Calculated properties

PBE0-D3(BJ)//ωB97X-D3(BJ) predicts that the SiFBrI + Br⁺ + 2e⁻ channel in the electron ionization of gas-phase SiFBr2I (remark: not checked against measurements) has a 0 K thermochemical limit for the reaction of 15.53 eV.
r2SCAN-D4//ωB97X-D3(BJ) predicts that the Ta(GeH3)Cl3 + Cl⁺ + 2e⁻ channel in the electron ionization of gas-phase Ta(GeH3)Cl4 (remark: not checked against measurements) has a 0 K thermochemical limit for the reaction of 17.01 eV.
ωB97M-V//ωB97X-D3(BJ) predicts that the dissociative attachment process e + HNSi → Si + NH⁻ in the gas phase (parent molecule: iminosilylene) (remark: not checked against measurements) has a 0 K thermochemical limit for the reaction of 6.29 eV.
B2GP-PLYP-D3(BJ)//ωB97X-D3(BJ) predicts that dissociative ionization of gaseous TaCl4(OSiH3) by electron impact to give TaCl4, rearranged SiH3O⁺ and 2 outgoing electrons (remark: not checked against measurements) has a 0 K thermochemical limit for the reaction of 11.06 eV.
ωB97M-V//ωB97X-D3(BJ) gives the gas-phase DI channel e⁻ + TiI3 → 2e⁻ + TiI2⁺ + I (remark: not checked against measurements; includes a large, rough spin-orbit shift) a 0 K thermochemical limit for the reaction of 10.66 eV.
ωB97M-V//ωB97X-D3(BJ) gives the gas-phase dissociative electron attachment e⁻ + MoCl5(AsH3) → MoCl5⁻ + AsH3 (remark: not checked against measurements; far from the other functionals) a 0 K thermochemical limit for the reaction of -3.98 eV.
B2GP-PLYP-D3(BJ)//ωB97X-D3(BJ) gives the gas-phase ion-pair formation e⁻ + GeH(SiH3) → Ge(SiH3)⁺ + H⁻ + e⁻ (remark: not checked against measurements) a 0 K thermochemical limit for the reaction of 9.78 eV.
ωB97M-V//ωB97X-D3(BJ) gives AsO2⁻ formation from gaseous AsO2I by electron-induced ion-pair dissociation with loss of I⁺ (remark: not checked against measurements) a 0 K thermochemical limit for the reaction of 8.17 eV.
CCSD(T)//ωB97X-D3(BJ) predicts that the gas-phase dissociative electron attachment e⁻ + IrO2I → IrOI⁻ + O (remark: not checked against measurements; a large triples correction; a ground state's spin is unsure; spin-contaminated) has a 0 K thermochemical limit for the reaction of 2.61 eV.
ωB97M-V//ωB97X-D3(BJ) predicts that the dissociative attachment process e + MoOI2 → O + MoI2⁻ in the gas phase (remark: not checked against measurements) has a 0 K thermochemical limit for the reaction of 3.53 eV.
r2SCAN-D4//ωB97X-D3(BJ) predicts that dissociative electron attachment to gas-phase ZrI3 yielding I⁻ and ZrI2 (remark: not checked against measurements) has a 0 K thermochemical limit for the reaction of 0.73 eV.
CCSD(T)//ωB97X-D3(BJ) gives the gas-phase electron-impact dissociative ionization Si(SiCl3)Cl + e⁻ → Si(SiCl3)⁺ (rearranged) + Cl + 2e⁻ (remark: not checked against measurements) a 0 K thermochemical limit for the reaction of 11.61 eV.
r2SCAN-D4//ωB97X-D3(BJ) gives the gas-phase ion-pair process e⁻ + (CF3)2CHOH → CF3CHOH⁺ + CF3⁻ + e⁻ (parent molecule: hexafluoroisopropanol) (remark: not checked against measurements) a 0 K thermochemical limit for the reaction of 10.29 eV.
r2SCAN-D4//ωB97X-D3(BJ) gives the gas-phase dissociative ionization e⁻ + CoO(OH) → CoO⁺ + OH + 2 e⁻ (remark: not checked against measurements) a 0 K thermochemical limit for the reaction of 12.69 eV.
r2SCAN-D4//ωB97X-D3(BJ) gives dissociative electron attachment to gas-phase RuF2(OH) forming OH⁻ and RuF2 (remark: not checked against measurements) a 0 K thermochemical limit for the reaction of 1.06 eV.
ωB97M-V//ωB97X-D3(BJ) predicts that the gas-phase dissociative ionization e⁻ + CF3OCF=CF2 → CF2CFO⁺ + CF3 + 2 e⁻ (parent molecule: perfluoro(methyl vinyl ether)) has a 0 K thermochemical limit for the reaction of 11.93 eV.